{"compound": "β-Si3N4", "system": "substitutional Cr impurity at the Si site, charge 0, spin 1, about Cs symmetry, nucleus: Si with 4 N at 1.73 Å, 3.04 Å from the atom with the most spin", "method": "HSE06", "remark": "the isotropic part lacks core polarization", "isotropic ²⁹Si hyperfine coupling a [MHz]": -5.59, "axial ²⁹Si hyperfine coupling b (A∥ = a + 2b) [MHz]": -0.85}
{"compound": "CH2NC adsorbed on Ru(0001)", "method": "rev-vdW-DF2", "net Bader charge on the adsorbate [e]": -0.49, "work function change on adsorption (one adsorbate per 1.02 nm²) [eV]": -0.77, "highest harmonic wavenumber of the adsorbate [cm-1]": 3138}
{"compound": "the gas-phase reaction ZnMe(NEt2) → ZnHMe + EtN=CHMe", "method": "PBE0-D3(BJ)", "remark": "not checked against measurements", "reaction enthalpy at 298 K [kJ/mol]": 101.5, "reaction entropy at 298 K and 1 bar [J/(mol K)]": 158}
{"compound": "Si(100)-(2×1), with one OH and one H on each dimer, and every OH on the same side of the row", "system": "reaction O-H* + AlCl3 → O-AlCl2* + HCl (first ligand exchange), 1.18 nm² cell", "method": "r²SCAN+rVV10", "H-Cl distance at the transition state (a bond that the reaction forms) [Å]": 1.67, "Al-O distance at the transition state (a bond that the reaction forms) [Å]": 1.83, "O-H distance at the transition state (a bond that the reaction breaks) [Å]": 1.09, "Al-Cl distance at the transition state (a bond that the reaction breaks) [Å]": 2.67}
{"compound": "amorphous Al2O3 with 7.2 OH per nm²", "system": "butyl(dimethylamino)dimethylsilane adsorbed, 2.22 nm² cell", "method": "transition-state theory on r²SCAN+rVV10", "remark": "not checked against measurements; one patch of a glass that a learned potential made; the slab has a lower form", "Arrhenius activation energy of molecular desorption (250 °C) [eV]": 1.26, "log10 of the prefactor of molecular desorption in s⁻¹ (250 °C)": 21.0, "log10 of the rate constant of molecular desorption in s⁻¹ (150 °C)": 6.0, "log10 of the rate constant of molecular desorption in s⁻¹ (250 °C)": 8.9, "log10 of the rate constant of molecular desorption in s⁻¹ (350 °C)": 10.8, "log10 of the rate constant of molecular desorption in s⁻¹ (450 °C)": 12.2}
{"compound": "Y2Si2O7 with an amorphous structure", "system": "reaction Si-O + H2O → Si-OH + H-O of one molecule with one Si-O bond, at one 1.64 Å bond picked as typical, with the attacked Si bonded to 4 O, and the leaving O to 1 Si and 2 Y at angles of 97° and 124° to the bond", "method": "r²SCAN+rVV10", "remark": "barely checked against measurements; a learned potential made the glass; other bonds change too; probably about 0.2 eV too low, to judge by coupled cluster on molecules; the search is unsure in glasses with a metal; the highest of 2 saddles; includes the molecule's move from another atom, where it may react more easily; a higher saddle may lie on the way", "activation barrier (from the molecule's lowest state beside the bond) [eV]": 1.48}
{"compound": "SiH4 adsorbed on a NiSi(111) surface terminated by nickel and silicon and already carrying 1.3 cyclopentadienyl ligands per square nanometer", "system": "1.54 nm² cell", "method": "RPBE//rev-vdW-DF2", "remark": "the same calculation in rev-vdW-DF2 missed its lab check on clean surfaces; an adsorbed state may be short-lived", "adsorption energy (negative if bound) [eV]": 0.12}
{"compound": "hexafluoroacetylacetone (enol) adsorbed on hydroxylated anatase TiO2(001), with 4.7 terminal OH per nm²", "system": "coverage 0.78 per nm², intact", "method": "r²SCAN+rVV10", "remark": "not checked against measurements; the real surface's reconstruction is left out", "adsorption energy (negative if bound) [eV]": -0.91}
{"compound": "S in place of one Mo atom in the top plane of the stepped Mo(321) surface", "method": "r²SCAN+rVV10 on rescaled rev-vdW-DF2 geometries", "remark": "the same calculation in rev-vdW-DF2 missed its lab check on pure metals", "substitution energy (S taken from gaseous H2S minus H2, Mo returned to solid Mo) [eV]": -2.75, "segregation energy (from the like site 4.0 Å deep, negative if this site is favored) [eV]": -4.29}
{"compound": "the gas-phase dissociation SbH2(OiPr)⁻ → SbH2 + OiPr⁻", "method": "ωB97M-V//ωB97X-D3(BJ)", "remark": "not checked against measurements", "dissociation energy at 0 K [eV]": 1.11}
{"compound": "amorphous InGaZnO4 with a low mass density of 5.53 g cm⁻³", "system": "Zn atom (bonded to 3 O at 1.81 to 2.04 Å), defect-free, quenched sample 3", "method": "r2SCAN", "remark": "such values missed their lab check; a learned potential made the glass", "quadrupole coupling C_Q of ⁶⁷Zn [MHz]": 53.2, "field-gradient asymmetry η": 0.81}
{"compound": "AlRu", "space_group": "No. 221", "system": "freestanding 0.63-nm-thick (110)-oriented thin film, 3 atomic layers, with 7.9 O atoms/nm² adsorbed in an ordered layer on the top face", "method": "r2SCAN", "remark": "magnetic here, unlike the bulk, perhaps spuriously; functionals differ widely on its moments", "largest atomic magnetic moment [μB]": 0.61, "lowest atomic magnetic moment (negative if opposed to the largest) [μB]": -0.13, "net sum of the atomic magnetic moments (per 7-atom cell) [μB]": 0.90}
{"compound": "the reactant complex of the gas-phase reaction Mo(N(CH3)2)4 + HOSiH2OSiH2OH → Mo(OSiH2OSiH2OH)(N(CH3)2)3 + HN(CH3)2", "system": "singlet; second reactant: a molecular model of a pair of neighbouring silanols; surface modeled: silica", "method": "PBE0-D3(BJ)//ωB97X-D3(BJ)", "remark": "not checked against measurements", "enthalpy at 298 K relative to the separated reactants [kJ/mol]": -65.1}
{"compound": "OH-terminated m-HfO2(-111) (terminal OH: 2.3 nm⁻², bridging OH: 2.3 nm⁻²)", "system": "surface O atom (bonded to Hf, and to Mo of the adsorbate; accepting an H bond from O; 0.1 Å above the adsorbate-free surface's top heavy atom) beside the adsorbed product of the step O-MoO2Cl* + H2O → O-MoO2(OH)* + HCl (earlier: MoO2Cl2 binds at O-H and loses Cl as HCl), coverage 0.76 per nm²", "method": "PBEsol ΔSCF on r²SCAN+rVV10 geometries", "remark": "its lab check passed, but had no case like this; the product may have lower forms", "core-level O 1s binding energy (from the vacuum level of the adsorbate-free surface, calibrated to one measured line) [eV]": 536.32, "core-level O 1s binding-energy shift (relative to the substrate's own line) [eV]": 0.97}
{"compound": "interstitial oxygen impurity in an asymmetric Σ75 coincidence boundary of fcc copper, (3 -4 0)/(2 -11 10), 52.2°", "system": "site ranked 87 of 96 from the most stable by a learned potential, 1.04 solute atoms per nm²", "method": "r2SCAN", "shortest O-Cu distance [Å]": 1.94, "Bader charge of the O solute [e]": -1.16, "Voronoi volume of the O solute [Å³]": 7.9}
{"compound": "pristine Ge(100) in the p(2×2) asymmetric-dimer structure", "system": "etch step PF3(g) → F (on 1 Ge) + PF2 (on 1 Ge) (PF3 breaking its P-F bond), 1.28 nm² cell", "method": "r²SCAN+rVV10", "remark": "its k-points omit Γ, so the gap may be too wide", "highest occupied level of the slab (before the step, relative to vacuum) [eV]": -4.99, "lowest unoccupied level of the slab (before the step, relative to vacuum) [eV]": -4.58}
{"compound": "gas-phase reaction Sb(iPr)3 → SbH(iPr)2 + propene", "method": "r²SCAN-D4//PBE0-D3(BJ)", "remark": "not checked against measurements", "reaction enthalpy at 298 K [kJ/mol]": 91.6}
{"compound": "N_O defect in a-In-Ga-Zn-O with a cation ratio of In:Ga:Zn = 2:1:1", "system": "at an O site originally bonded to Zn at 1.99 Å, Zn at 2.02 Å, In at 2.15 Å, In at 2.17 Å, Fermi level at the conduction band minimum, against ½N2 and ½O2", "method": "r2SCAN", "remark": "a learned potential made the glass; not checked against measurements, and a related check on crystals missed; one site in one model; the holes would rather be in the valence band", "formation energy (charge +1) [eV]": 6.17}
{"compound": "SiFI adsorbed on Si-terminated MnP-type RhSi(011) (axes b < a < c)", "method": "r²SCAN+rVV10//rev-vdW-DF2", "remark": "the same calculation in rev-vdW-DF2 missed its lab check", "formation energy (against HF(g), SiH4(g), HI(g) and H2(g)) [eV]": -3.50}
{"compound": "pristine AlN(10-10)", "system": "surface N atom (bonded to 3 Al, and to Ga of the adsorbate; 0.1 Å above the adsorbate-free surface's top heavy atom) beside intact adsorbed GaMe3, coverage 1.08 per nm²", "method": "HSE06 ΔSCF on r²SCAN+rVV10 geometries", "remark": "its lab check passed, but had no case like this; partly dissociated, with a bond stretched by over 18%; at best metastable, as a reacted form is lower", "core-level N 1s binding energy (from the vacuum level of the adsorbate-free surface, calibrated to one measured line) [eV]": 401.59, "core-level N 1s binding-energy shift (relative to the substrate's own line) [eV]": 0.47}
{"compound": "polar orthorhombic (Pca21) Hf0.5Zr0.5O2", "system": "(101) film at -3% biaxial strain, one quasi-random Hf16Zr16O64 cell", "method": "r²SCAN+rVV10", "volume per cation site [Å³]": 32.38, "mean polar displacement of the anions from their fluorite sites [Å]": 0.309, "mean in-plane stress (positive if tensile) [GPa]": -13.2}
{"compound": "MgCl2(10-14)", "system": "reaction MgI* + Cl* → Mg vacancy + MgClI(g) at a top Mg atom (originally bonded to 5 Cl), 1.56 nm² cell", "method": "r²SCAN+rVV10", "remark": "not checked against measurements", "desorption energy of the etch product [eV]": 3.19}
{"compound": "ZrTe3", "space_group": "No. 11", "system": "r2SCAN structure, axes b < a < c", "method": "PBEsol", "remark": "without dispersion, so weakly bound layers or chains may lie too far apart", "product ρλ of resistivity and mean free path (constant mean free path, from the conductivity's mean over directions) [×10⁻¹⁶ Ω m²]": 35.0}
{"compound": "H/Si(001)-(2×1) surface", "system": "neutral Bi atom on Si's site, 2.36 nm² cell", "method": "rev-vdW-DF2//r²SCAN+rVV10", "remark": "r2SCAN+rVV10 missed its lab check", "segregation energy from the ninth atomic layer to the second atomic layer (negative if favourable) [eV]": -0.31, "segregation energy from the ninth atomic layer to the third atomic layer (between the dimer rows) (negative if favourable) [eV]": -0.21, "segregation energy from the ninth atomic layer to the third atomic layer (under a dimer row) (negative if favourable) [eV]": 0.06, "segregation energy from the ninth atomic layer to the fourth atomic layer (between the dimer rows) (negative if favourable) [eV]": -0.18, "segregation energy from the ninth atomic layer to the fourth atomic layer (under a dimer row) (negative if favourable) [eV]": 0.17, "segregation energy from the ninth atomic layer to the sixth atomic layer (negative if favourable) [eV]": 0.00}